First-principles data

At the r2SCAN+rVV10 level, K₃RuCl₆ [P2₁/c, #14] shows an energy separation between the spin-up and spin-down valence band maxima of 0.37 eV and a width of the fully spin-polarized energy window above the CBM of 1.26 eV.

At the r2SCAN level, SrYPt₂ [P4/mmm, #123] shows a volume-normalised absorption cross-section of a small spherical particle in water over 400–700 nm of 23 μm²/μm³ and a volume-normalised absorption cross-section of a small spherical particle in water over 700–1350 nm of 8.0 μm²/μm³.

According to r2SCAN, cubic silicon diarsenide has a bulk modulus K of 90 GPa.

At the r2SCAN level, LiHg₂GaS₄ [I4̄2m, #121] shows a basal-plane hole effective mass of 0.85 mₑ and a mh* along c of 0.94 mₑ.